r2SCAN+rVV10//rev-vdW-DF2 run on dissociation of adsorbed cyclo[CH2CH2CH2CH2CH2CH2CH2CH2] into cyclo[CH2CH2CH2CH2CH2CH2CH2CH]* and H* on Ru(0001) (remark: the same calculation in rev-vdW-DF2 missed its lab check) finished: reaction barrier measured from the adsorbed reactant = 0.75 eV, apparent activation barrier, referenced to the gas-phase reactant = -0.37 eV
RPBE//rev-vdW-DF2 run on *CH3N → *CH3 + *N over Mo(321) finished: reaction barrier measured from the adsorbed reactant = 1.67 eV